At the PBEsol level, PNSe (space group P3_2, No. 145) shows a θ_D^el of 350.3 K.
According to PBEsol+DMFT, palladium (Pd) has a highest long-lived on-site d-electron moment in the paramagnetic (PM) phase of 0.135 μB, a max. d-shell μ_inst of 0.734 μB and a quasiparticle mass enhancement of 1.290.
According to HSE06, the silver indium gallium oxide Ag2InGaO4 (space group P-3m1, No. 164) has a ΔE_f of -1.13 eV/atom.
At the HSE12 level, Co3SiAl2 (space group P4/mmm, No. 123) shows a DOS near E_F (about ±0.2 eV) of 0.248 states/eV per atom, a spin polarisation of the electronic states near the Fermi level of -7.83 % and a maximum site-projected spin moment of 1.124 μB.
At the HISS level, Pd5Ag (space group P4/mmm) shows a DOS near E_F (about ±0.2 eV) of 0.698 states/eV per atom.
When unstrained In2O3 (cubic, Ia-3) is measured, the band gap is 2.8 eV. At the HSE06 level, Rh2O3(II)-type indium oxide ((010) in-plane biaxial strain of +1.5%) shows a computed E_g (direct) of 2.442 eV, a total energy per atom referenced to zero strain of 5.078 meV per atom and an average in-plane normal stress (+ tensile, − compressive) of 4.332 GPa.
According to CAM-B3LYP, the indium gallium phosphide InGa2P3 (space group I-4m2, No. 119) (under 8 GPa) has an atomic volume of 19.9 Å³ per atom.
According to PBEsol, MgCdSi2As4 (space group I-4, No. 82) (+2.4% [110] uniaxial strain, lateral dimensions fixed) has a lowest ω_opt(Γ) (< 0 if imaginary) of 57.92 cm⁻¹.
At the PET-OMAD-S (machine-learned potential) level, W5TaAl2 (space group P-4m2) shows a C44 of 94.75 GPa, a ν (Hill average) of 0.284, a speed of sound (longitudinal, polycrystalline) of 5.022 km s⁻¹, a polycrystalline shear wave velocity of 2.758 km s⁻¹ and a θ_D^el of 367.2 K.
According to PBEsol, KRb3Pt2H4 (space group P-4m2) (-2.4% uniaxial strain along [100], other dimensions held) has a computed E_g (direct) of 1.860 eV.
According to r2SCAN, the gold chromium indium oxide Au2CrInO4 (space group C2/m, No. 12) (remark: not the ground state) has a bulk elastic modulus of 158 GPa.
According to optB86b-vdW, Y2S2Se (space group Immm, No. 71) (remark: doubtful: it includes the strain energy of another functional's geometry) has a ΔE_f of -2.17 eV/atom.